glassy InGaZnO4, O atom (neighbours Ga at 1.99 Å (which has 5 O), In at 2.12 Å (6 O), In at 2.19 Å (6 O), In at 2.19 Å (6 O)), quenched sample no. 6, free of defects, convolved with a 1 eV broadening function, energies calibrated on the observed peak of ZnO | LAK with a full core hole on r2SCAN geometries (remark: not checked against measurements; a learned potential made the glass) | O K-edge σ_abs at peak 1 of 3 1.24 Mb | σ_abs at O K-edge peak 2 of 3 0.74 Mb | absolute height of the 3rd of 3 oxygen K-edge absorption peaks 0.73 Mb
indium gallium oxide (amorphous, 1 In per 1 Ga), O atom (neighbours In at 2.09 Å (which has 5 O), In at 2.09 Å (5 O), In at 2.15 Å (6 O); 2.42 Å from the defect) at an O vacancy (charge +2; the missing O was bonded to 3 In and 1 Ga; nearest metals Ga at 2.0 Å, In at 2.3 Å, In at 2.5 Å, In at 2.7 Å and In at 3.3 Å), smeared by 1 eV, energy axis anchored to the peak position measured for ZnO | r2SCAN with a full core hole (remark: not checked against measurements; a learned potential made the glass) | O K-edge σ_abs at peak 1 of 3 0.88 Mb | σ_abs at O K-edge peak 2 of 3 0.80 Mb | absolute height of the 3rd of 3 oxygen K-edge absorption peaks 0.36 Mb
indium gallium oxide (amorphous, 3 In per 1 Ga), O atom (neighbours Ga at 1.82 Å (which has 4 O), In at 2.08 Å (5 O), In at 2.13 Å (5 O); 2.39 Å from the defect) at an O vacancy (charge +2; the missing O was bonded to 4 In; nearest metals In at 2.4 Å, In at 2.5 Å, In at 2.6 Å, In at 3.1 Å and In at 3.2 Å), smeared by 1 eV, energy axis anchored to the peak position measured for ZnO | r2SCAN with half a core hole (remark: not checked against measurements; a learned potential made the glass; includes a lasting rearrangement of the glass) | O K-edge σ_abs at peak 1 of 3 1.17 Mb | σ_abs at O K-edge peak 2 of 3 0.72 Mb | absolute height of the 3rd of 3 oxygen K-edge absorption peaks 0.64 Mb
In-Ga-Zn oxide (amorphous, 1:1:4 metal atomic ratio), O atom (neighbours Ga at 1.85 Å (which has 4 O), Zn at 1.99 Å (4 O), Zn at 2.06 Å (4 O), Zn at 2.40 Å (4 O); 2.82 Å from the defect) at an O vacancy (charge 0; the missing O was bonded to 2 Ga and 1 Zn; nearest metals Ga at 1.4 Å, Ga at 1.6 Å, Zn at 1.7 Å, Ga at 3.1 Å and Ga at 3.5 Å), smeared by 1 eV, energy axis anchored to the peak position measured for ZnO | LAK with a full core hole on r2SCAN geometries (remark: not checked against measurements; a learned potential made the glass) | O K-edge σ_abs at peak 1 of 4 1.09 Mb | σ_abs at O K-edge peak 2 of 4 0.92 Mb | absolute height of the 3rd of 4 oxygen K-edge absorption peaks 0.46 Mb | σ_peak (O K-edge, peak 4 of 4) 0.44 Mb
amorphous In-Ga-Zn oxide (In:Ga:Zn = 1:3:2), O atom (neighbours Ga at 1.89 Å (which has 4 O), Ga at 2.08 Å (5 O), Zn at 2.09 Å (4 O), Zn at 2.12 Å (5 O)), defect-free, quenched sample 3, 1 eV broadening, energy scale calibrated to ZnO's measured peak | r2SCAN with half a core hole (remark: not checked against measurements; a learned potential made the glass) | O K-edge σ_abs at peak 1 of 2 1.23 Mb | σ_abs at O K-edge peak 2 of 2 0.88 Mb
amorphous In-Zn oxide (In:Zn = 1:3), O atom (neighbours Zn at 1.96 Å (which has 4 O), Zn at 1.98 Å (4 O), Zn at 2.00 Å (4 O), Zn at 2.00 Å (4 O)), defect-free, quenched sample 4, 1 eV broadening, energy scale calibrated to ZnO's measured peak | r2SCAN with half a core hole (remark: not checked against measurements; a learned potential made the glass) | O K-edge σ_abs at peak 1 of 4 1.16 Mb | σ_abs at O K-edge peak 2 of 4 1.10 Mb | absolute height of the 3rd of 4 oxygen K-edge absorption peaks 0.52 Mb | σ_peak (O K-edge, peak 4 of 4) 0.42 Mb
glassy Ga2O3, O atom (neighbours Ga at 1.97 Å (which has 4 O), Ga at 2.00 Å (5 O), Ga at 2.03 Å (5 O), Ga at 2.24 Å (5 O)), quenched sample no. 2, free of defects, convolved with a 1 eV broadening function, energies calibrated on the observed peak of ZnO | LAK with a full core hole on r2SCAN geometries (remark: not checked against measurements; a learned potential made the glass) | O K-edge σ_abs at peak 1 of 4 1.67 Mb | σ_abs at O K-edge peak 2 of 4 0.65 Mb | absolute height of the 3rd of 4 oxygen K-edge absorption peaks 0.69 Mb | σ_peak (O K-edge, peak 4 of 4) 0.73 Mb
In-Ga-Zn oxide (amorphous, 2:1:1 metal atomic ratio), O atom (neighbours Zn at 1.93 Å (which has 4 O), In at 2.09 Å (4 O), In at 2.29 Å (5 O), Zn at 2.42 Å (5 O); 2.71 Å from the defect) at an O vacancy (charge +2; the missing O was bonded to 2 In and 1 Ga; nearest metals In at 2.2 Å, Ga at 2.7 Å, Zn at 2.7 Å, In at 2.7 Å and Zn at 3.0 Å), smeared by 1 eV, energy axis anchored to the peak position measured for ZnO | LAK with a full core hole on r2SCAN geometries (remark: not checked against measurements; a learned potential made the glass) | σ_peak (O K-edge, peak 7 of 7) 0.47 Mb
amorphous In-Ga-Zn oxide (In:Ga:Zn = 5:1:6), O atom (neighbours Ga at 1.83 Å (which has 4 O), Zn at 2.05 Å (4 O), Zn at 2.08 Å (5 O), In at 2.25 Å (6 O)), defect-free, quenched sample 2, 1 eV broadening, energy scale calibrated to ZnO's measured peak | LAK with a full core hole on r2SCAN geometries (remark: not checked against measurements; a learned potential made the glass) | O K-edge σ_abs at peak 1 of 2 0.99 Mb | σ_abs at O K-edge peak 2 of 2 1.06 Mb
In-Ga-Zn oxide (amorphous, 3:1:2 metal atomic ratio), O atom (neighbours Ga at 1.86 Å (which has 4 O), Ga at 1.96 Å (4 O), In at 2.27 Å (5 O), In at 2.57 Å (6 O); 2.08 Å from the defect) at an O vacancy (charge 0; the missing O was bonded to 1 In, 2 Ga and 1 Zn; nearest metals In at 1.7 Å, Ga at 2.0 Å, Zn at 2.1 Å, Ga at 2.2 Å and In at 3.7 Å), smeared by 1 eV, energy axis anchored to the peak position measured for ZnO | r2SCAN with half a core hole (remark: not checked against measurements; a learned potential made the glass; it may ionize in a larger cell) | O K-edge σ_abs at peak 1 of 3 1.13 Mb | σ_abs at O K-edge peak 2 of 3 0.95 Mb | absolute height of the 3rd of 3 oxygen K-edge absorption peaks 0.74 Mb
amorphous In2O3, O atom (neighbours In at 2.08 Å (which has 5 O), In at 2.14 Å (6 O), In at 2.18 Å (6 O), In at 2.41 Å (6 O)), defect-free, quenched sample 1, 1 eV broadening, energy scale calibrated to ZnO's measured peak | LAK with a full core hole on r2SCAN geometries (remark: not checked against measurements; a learned potential made the glass) | O K-edge σ_abs at peak 1 of 2 1.28 Mb | σ_abs at O K-edge peak 2 of 2 0.70 Mb
In-Ga-Zn oxide (amorphous, 4:1:1 metal atomic ratio), O atom (neighbours Ga at 1.84 Å (which has 4 O), Zn at 1.87 Å (4 O), In at 2.15 Å (5 O)), quenched sample no. 4, free of defects, convolved with a 1 eV broadening function, energies calibrated on the observed peak of ZnO | r2SCAN with half a core hole (remark: not checked against measurements; a learned potential made the glass) | O K-edge σ_abs at peak 1 of 4 0.99 Mb | σ_abs at O K-edge peak 2 of 4 0.96 Mb | absolute height of the 3rd of 4 oxygen K-edge absorption peaks 0.93 Mb | σ_peak (O K-edge, peak 4 of 4) 0.55 Mb
In-Ga-Zn oxide (amorphous, 5:1:3 metal atomic ratio), O atom (neighbours Zn at 1.96 Å (which has 4 O), Zn at 2.02 Å (5 O), In at 2.13 Å (6 O), In at 2.16 Å (6 O)), quenched sample no. 2, free of defects, convolved with a 1 eV broadening function, energies calibrated on the observed peak of ZnO | r2SCAN with half a core hole (remark: not checked against measurements; a learned potential made the glass) | maximum cross section σ_max of the sole O K-edge absorption peak 1.21 Mb
In-Ga-Zn oxide (amorphous, 10:1:1 metal atomic ratio), O atom (neighbours Ga at 1.92 Å (which has 5 O), In at 2.05 Å (5 O), In at 2.13 Å (5 O)), quenched sample no. 2, free of defects, convolved with a 1 eV broadening function, energies calibrated on the observed peak of ZnO | r2SCAN with half a core hole (remark: not checked against measurements; a learned potential made the glass) | O K-edge σ_abs at peak 1 of 4 1.00 Mb | σ_abs at O K-edge peak 2 of 4 0.85 Mb | absolute height of the 3rd of 4 oxygen K-edge absorption peaks 0.73 Mb | σ_peak (O K-edge, peak 4 of 4) 0.50 Mb
In-Ga-Zn oxide (amorphous, 2:1:2 metal atomic ratio), O atom (neighbours Ga at 2.01 Å (which has 6 O), In at 2.17 Å (6 O), Zn at 2.22 Å (5 O), In at 2.26 Å (5 O)), quenched sample no. 4, free of defects, convolved with a 1 eV broadening function, energies calibrated on the observed peak of ZnO | r2SCAN with half a core hole (remark: not checked against measurements; a learned potential made the glass) | O K-edge σ_abs at peak 1 of 3 1.15 Mb | σ_abs at O K-edge peak 2 of 3 0.97 Mb | absolute height of the 3rd of 3 oxygen K-edge absorption peaks 0.42 Mb
amorphous In-Zn oxide (In:Zn = 1:1), O atom (neighbours Zn at 1.93 Å (which has 5 O), In at 1.99 Å (5 O), In at 2.11 Å (6 O)), defect-free, quenched sample 3, 1 eV broadening, energy scale calibrated to ZnO's measured peak | r2SCAN with a full core hole (remark: not checked against measurements; a learned potential made the glass) | O K-edge σ_abs at peak 1 of 4 0.76 Mb | σ_abs at O K-edge peak 2 of 4 0.81 Mb | absolute height of the 3rd of 4 oxygen K-edge absorption peaks 0.56 Mb | σ_peak (O K-edge, peak 4 of 4) 0.40 Mb
In-Ga-Zn oxide (amorphous, 3:1:1 metal atomic ratio), O atom (neighbours Ga at 1.84 Å (which has 4 O), In at 2.08 Å (5 O), In at 2.16 Å (6 O)), quenched sample no. 4, free of defects, convolved with a 1 eV broadening function, energies calibrated on the observed peak of ZnO | LAK with a full core hole on r2SCAN geometries (remark: not checked against measurements; a learned potential made the glass) | O K-edge σ_abs at peak 1 of 2 0.93 Mb | σ_abs at O K-edge peak 2 of 2 0.74 Mb
In-Ga-Zn oxide (amorphous, 1:3:6 metal atomic ratio), O atom (neighbours Ga at 1.83 Å (which has 3 O), Zn at 2.04 Å (4 O), Zn at 2.12 Å (4 O), Zn at 2.21 Å (3 O); 2.49 Å from the defect) at an O vacancy (charge 0; the missing O was bonded to 1 Ga and 3 Zn; nearest metals Zn at 1.4 Å, Zn at 1.6 Å, Zn at 2.0 Å, Ga at 2.5 Å and Zn at 2.9 Å), smeared by 1 eV, energy axis anchored to the peak position measured for ZnO | r2SCAN with half a core hole (remark: not checked against measurements; a learned potential made the glass) | O K-edge σ_abs at peak 1 of 4 1.07 Mb | σ_abs at O K-edge peak 2 of 4 0.90 Mb | absolute height of the 3rd of 4 oxygen K-edge absorption peaks 0.77 Mb | σ_peak (O K-edge, peak 4 of 4) 0.52 Mb